{"formula": "Cd2 Si1", "sg": "Fm-3m", "xc": "HISS", "computed bandgap energy [eV]": 0.0}
{"formula": "As3 Ga2 In2 Sb1", "sg": "P3m1", "case": "under 1 GPa", "xc": "PBEsol", "average volume per atom [Å3/atom]": 26}
{"formula": "Ba1 Hg2", "sg": "Imma", "xc": "HSE06", "computed bandgap energy [eV]": 0.0}
{"formula": "wurtzite magnesium selenide", "case": "+0.75% [11-20] uniaxial strain", "xc": "DD-PBE0", "computed E_g^dir [eV]": 4.041, "experiment": "unstrained MgSe (zinc blende, F-43m): band gap = 4.05 eV (300 K)"}